DFT results

formula & symmetry & case & theory & remark & result \\
\hline
Ge-Te bond breaking by HF(aq) in GeTe modeled as a GeH$_2$(OH)-TeGeH$_3$ cluster & - & 3 further explicit waters, etchant at 1 mol/L, associative path & ωB97M-V/SMD//B3LYP-D4 & this method missed its lab check & Gibbs energy of the reactant complex relative to the separated reactants (25 °C) 20.0 kJ/mol; Gibbs energy of the first transition state relative to the separated reactants (Ge-F forms and 2 H transfers, 25 °C) 58.4 kJ/mol; Gibbs energy of the intermediate relative to the separated reactants (adduct, 25 °C) 53.3 kJ/mol; Gibbs energy of the second transition state relative to the separated reactants (Ge-Te breaks, 25 °C) 63.6 kJ/mol; Gibbs energy of the product complex relative to the separated reactants (25 °C) 52.2 kJ/mol \\
aqueous cleavage of the Si-N bond of Si(NH2)2(OH)-NHSiH3 (a cluster model of silicon nitride) by acetic acid & - & 3 further explicit waters, etchant at 1 mol/L, associative path & ωB97M-V/C-PCM//B3LYP-D4 & this method missed its lab check & Gibbs energy of the seventh transition state relative to the separated reactants (Si-N breaks, 25 °C) 25.4 kJ/mol; Gibbs energy of the product complex relative to the separated reactants (25 °C) -34.1 kJ/mol \\
alpha-aluminum(III) oxide & - & defect pair of a substitutional N impurity at the O site and a substitutional N impurity at the O site (NO–NO), charge +2, C1 symmetry, local vibrational mode: the only one, mainly a stretch of N-N & HSE06 at r²SCAN's lattice & its lab check passed, but had no case like this & harmonic wavenumber 1452 cm-1 \\
the gas-phase dissociative ionization e⁻ + InH3(py) → InH2(py)⁺ + H + 2 e⁻ & - & py: pyridine & ωB97M-V//ωB97X-D3(BJ) & not checked against measurements & thermochemical threshold energy at 0 K 8.34 eV \\
bare Mo(110) slab & - & reaction [C4H9S]* + MoCl5 → Cl* + [C4H9S]MoCl4* at a full inhibitor layer of butanethiol (bound by BuSH → C4H9S* + ½ H2; 5.9 per nm²), less one molecule per cell,, 1.54 nm² cell, gas at 10 Pa & transition-state theory on rev-vdW-DF2//r²SCAN+rVV10 & not checked against measurements; from a constrained structure, not a true saddle; other bonds change too; the adsorbed precursor is ionized, so this holds only at about one per cell; the separated products may be too high; the top may be a constrained point on the way into the layer; with estimated vibrations & log10 of the net rate per site in s⁻¹, ignoring competing reactions (250 °C) 4.1; log10 of the net rate per site in s⁻¹, ignoring competing reactions (400 °C) 4.1; log10 of the net rate per site in s⁻¹, ignoring competing reactions (550 °C) 4.0 \\
H-doped SnO$_2$ (P42/mnm, 3.12% of O sites substituted, 1.7×10²¹ cm⁻³) & - & periodic array of neutral dopants, at the undoped r2SCAN lattice, no spin-orbit coupling & HSE06 on r²SCAN geometries & not checked against measurements & Fermi level above the conduction band edge (undoped host with as many electrons in rigid bands) 1.620 eV; density of states at the Fermi level (undoped host with as many electrons in rigid bands) 2.1e+21 per eV per cm³ \\
IGZO & R3m, rhombohedral & substitutional vanadium impurity at the In site, ordered model, charge +2, no free-carrier scattering, 1e20 defects/cm³, averaged over directions & HSE06 (partly with r²SCAN force constants) + T-matrix and Boltzmann transport & the same calculation in r2SCAN missed its lab check on dopants that give free carriers; the change in the bonds probably reaches beyond the atoms calculated; the real, disordered material conducts heat much less well & lattice thermal conductivity at 300 K (with only the defect's mass change) 24.2 W/(m K) \\
gaseous MoCp(CO) & - & name: carbonyl(cyclopentadienyl)molybdenum & B2GP-PLYP-D3(BJ)//ωB97X-D3(BJ) & a ground state's spin is unsure; spin-contaminated & electronic energy of the sextet relative to the doublet 0.35 eV; electronic energy of the quartet relative to the doublet 0.45 eV \\
oxygen vacancy in amorphous In–Zn–O (In:Zn = 2:1) & - & 168-atom sample no. 6 & DD-PBE0 & a learned potential made the glass; not checked against measurements & transition level below conduction band (+2/0, between each charge's most stable site) -0.07 eV \\
F-covered W(110) (3.5 F atoms per nm² on the terrace) & - & etch step *WOF2 + *F → WOF3(g) (the W is an adatom, and takes F from the terrace), 1.13 nm² cell & rev-vdW-DF2//r²SCAN+rVV10 & not checked against measurements; the open-shell product is less sure & reaction energy (to the separated products) 4.48 eV; desorption energy of the gaseous product 4.54 eV; desorption energy of the gaseous product (from its lowest adsorbed form found) 4.68 eV \\
(La, P)-codoped t-HfO$_2$ (P42/nmc) with dopants on 9.38% and 9.38% of cation sites, respectively & - & stress-free, one quasi-random Hf26La3P3O64 cell & r²SCAN+rVV10 & the tetragonal cell is distorted, and is tetragonal only on average & density 9.363 g/cm³; effective polar phonon frequency 241 cm-1 \\
PF$_2$* → PF* + F* on Co(0001) & - & - & optB88-vdW//rev-vdW-DF2 & not checked against measurements & reaction energy (each species adsorbed separately) -0.10 eV \\
the gas-phase dissociation ZnH(OH)⁻ → Zn(OH)⁻ + H & - & - & ωB97M-V//ωB97X-D3(BJ) & not checked against measurements; the ion is at best metastable & dissociation energy at 0 K 1.74 eV \\
Al(CH$_3$CH(CH$_2$)CH$_3$)(CH$_3$) fragment on the aluminum-terminated Al$_3$Ta(110) surface & - & - & r²SCAN+rVV10//rev-vdW-DF2 & the same calculation in rev-vdW-DF2 missed its lab check & formation energy (against Al(s), CH4(g) and H2(g)) 2.72 eV \\
step in which adsorbed CH$_3$CC and adsorbed O react to give adsorbed CH$_2$CC and adsorbed OH on Ru(0001) & - & - & harmonic transition-state theory on optB88-vdW//rev-vdW-DF2 & the same calculation in rev-vdW-DF2 missed its lab check on barriers & log10 of the forward rate constant in s⁻¹ (200 °C, per site at unit coverages) -2.5; log10 of the forward rate constant in s⁻¹ (300 °C, per site at unit coverages) 0.1; log10 of the forward rate constant in s⁻¹ (400 °C, per site at unit coverages) 1.9; log10 of the backward rate constant in s⁻¹ (300 °C, per site at unit coverages) 7.5 \\
loss of one H from SiH$_3$OC(CH$_3$)(CHC(CH$_3$)(O))* to form SiH$_2$OC(CH$_3$)(CHC(CH$_3$)(O))* and H* on mixed Co/Si-terminated CoSi$_2$(110) & - & - & harmonic transition-state theory on RPBE//rev-vdW-DF2 & it probably has a faster way to split & log10 of the backward rate constant in s⁻¹ (300 °C, per site at unit coverages) 4.6; log10 of the reaction probability per collision from the gas (300 °C) -8.6 \\
hydrolytic cleavage of the Ge–O bond in a Ge(OH)$_2$F-OSiH$_3$ cluster representing the oxide of SiGe in water & - & 3 further explicit waters, in pure water, associative path & r²SCAN-D4/SMD//B3LYP-D4 & this method missed its lab check & Gibbs energy barrier at 25 °C (largest rise from the reactants or any minimum reached first) 30.2 kJ/mol; log10 of the Eyring rate per bond in s⁻¹ (25 °C, in pure water) 7.5 \\
Ru2Al3 & I4/mmm & randomly placed interstitial O atoms, 3.0 per 100 lattice sites & DFT-PBEsol & - & root-mean-square displacement of the atoms from their lattice sites 0.12 Å; largest principal strain against the perfect crystal at equal volume (in any cell, uncertain by up to 2 points) 2.2 %; mean number of Al neighbors of an interstitial 3.1; mean number of Ru neighbors of an interstitial 1 \\
rutile TiO$_2$ supercell (8 formula units) with 2 La and 1 W substituting for Ti atoms & - & lowest arrangement found, stress-free, space group P1, the ideal rutile cell's axes a ≤ b, single domain at 0 K and fixed strain & DFT (LDA) & the same calculation in r2SCAN+rVV10 missed its lab check; the rutile cell is partly reconstructed; undoped rutile TiO2 comes out much too soft & permittivity between fields of ±1 MV/cm (along b) 27.9; polarization induced by 1 MV/cm (along b, in the stiffer sense) 2.37 μC/cm²; energy density stored at 1 MV/cm (along b, in the stiffer sense) 1.18 J/cm³; polarization induced by 1 MV/cm (along b, in the softer sense) 2.38 μC/cm²; energy density stored at 1 MV/cm (along b, in the softer sense) 1.19 J/cm³ \\
the aqueous reaction H2O + Ge(OH)(GeH3)(SiH3)2 → GeH4 + Ge(OH)2(SiH3)2 & - & undissociated molecules at 1 mol/L in pure water, no explicit solvent & DLPNO-CCSD(T)/CBS//B3LYP-D4 plus ωB97M-V/SMD solvation & checked against only a few measurements & Gibbs energy of reaction at 25 °C -1.5 kJ/mol \\
Cl_O in amorphous In-Ga-Zn-O (In:Ga:Zn = 1:2:1) & - & at an O site originally bonded to Ga at 1.84 Å, Ga at 1.87 Å, Zn at 2.33 Å & HSE06 (relaxed in HSE06) & a learned potential made the glass; not checked against measurements; one site in one model & reaction energy of filling the O vacancy (negative if favourable) (from ½Cl2, charge 0 when empty and +1 when filled, Fermi level at the conduction band minimum) -2.18 eV; reaction energy of filling the O vacancy (negative if favourable) (from ½Cl2, charge +2 when empty and +1 when filled, Fermi level at the conduction band minimum) -2.37 eV \\
gas-phase dissociative ionization e⁻ + Hdmamp → (CH3)2NCH2C(CH3)2⁺ (rearranged) + OH + 2 e⁻ & - & parent molecule: 1-dimethylamino-2-methyl-2-propanol & PBE0-D3(BJ)//ωB97X-D3(BJ) & - & thermochemical threshold energy at 0 K 9.33 eV \\
ZrO$_2$ with the monoclinic P21/c structure and dual cation substitution by In (12.5%) and Nb (12.5%) & - & stress-free, one quasi-random Zr24In4Nb4O64 cell & r²SCAN+rVV10 & not checked against measurements & mean optical permittivity 5.03 \\
wurtzite gallium mononitride & - & substitutional P impurity at the N site (PN), charge 0, atom: Ga with 3 N at 1.94 Å and 1 P at 2.20 Å, 2.2 Å from the defect & PBEsol ΔSCF on r²SCAN geometries & such values missed their lab check, which had only other elements & core-level Ga 2p binding-energy shift (relative to the perfect crystal) -0.13 eV \\
regular Al-O bond near the interface of orthorhombic Hf0.5Zr0.5O2(100) on amorphous Al2O3 & - & 1.1 Å into the amorphous Al2O3 from interface 1, total charge 0, reaction: Al-O + H2 → Al-H + H-O & DFT (r2SCAN) & one path at one site in one model; an end point may not be fully relaxed; only H's modes are counted; not checked against measurements & zero-point correction to the forward barrier (with hydrogen) 0.017 eV; zero-point correction to the forward barrier (with deuterium) 0.012 eV; zero-point correction to the reverse barrier (with hydrogen) -0.024 eV; zero-point correction to the reverse barrier (with deuterium) -0.017 eV; zero-point correction to the reaction energy (with hydrogen) 0.041 eV; zero-point correction to the reaction energy (with deuterium) 0.029 eV \\
non-crystalline In–Ga–Zn oxide with [In]:[Ga]:[Zn] = 5:1:3 & - & O atom (bonded to 2 In and 2 Zn; 2.60 Å from the defect) at interstitial H (charge -1; as a hydroxyl; nearest metals Zn at 2.3 Å, Zn at 2.6 Å, Zn at 2.6 Å, In at 2.7 Å and Ga at 3.0 Å) & HSE06 on r²SCAN geometries & such values missed their lab check; a learned potential made the glass; it may ionize in a larger cell; metals trap two of the electrons, and in HSE06 such forms are almost never as stable as charge +1 & quadrupole coupling C_Q of ¹⁷O 1.66 MHz \\
gaseous SbCl3(OH2) & - & name: aquatrichloroantimony & ωB97M-V without VV10//ωB97X-D3(BJ) & - & dipole moment 3.20 D \\
a-In-Zn-O (cation ratio In:Zn = 1:5) & - & O atom (bonded to 2 In and 2 Zn; 3.89 Å from the defect) at interstitial H (charge -1; as H on metal; nearest metals Zn at 1.6 Å, Zn at 1.7 Å, Zn at 2.7 Å, Zn at 2.8 Å and In at 2.8 Å) & DFT (r2SCAN) & such values missed their lab check; a learned potential made the glass; usually not the lowest form at this charge & quadrupole coupling C_Q of ¹⁷O 2.95 MHz; field-gradient asymmetry η 0.73 \\
B-ditantalum pentoxide & - & substitutional Na impurity at the Ta site (NaTa) & DFT (r2SCAN) & the spin is unsure & unpaired electrons (charge +4) 2; unpaired electrons (charge 0) 0.0; unpaired electrons (charge -1) 1; unpaired electrons (charge -2) 0.0; unpaired electrons (charge -4) 0.0 \\
anatase-phase TiO$_2$ with 1 Ti replaced by Ca and 2 O replaced by F in a cell of 8 formula units & - & lowest arrangement found, stress-free, space group P-42m, the ideal anatase cell's axes a ≤ b & DFT (LDA) & the same calculation in r2SCAN+rVV10 missed its lab check & soft-mode frequency along a 264 cm-1; soft-mode frequency along b 264 cm-1; soft-mode frequency along c 259 cm-1; soft-mode share of the ionic permittivity along a 0.33; soft-mode share of the ionic permittivity along b 0.33; soft-mode share of the ionic permittivity along c 0.12 \\
S adsorbed on clean RuAl(110), coverage 8.0 nm⁻² & - & reaction S(g) → S(surface), 1.00 nm² cell & RPBE//r²SCAN+rVV10 & r2SCAN+rVV10 missed its lab check; r2SCAN+rVV10's magnetism here may be an artefact & mean reaction energy (from zero up to this coverage) -4.52 eV \\
titanium monoaluminide & P4/mmm, tetragonal & Ti randomly substituted for Al, 11.8 per 100 lattice sites, or 24% of the Al sites & r²SCAN on PBEsol geometries & - & density of states at the Fermi level 0.93 states/(eV atom) \\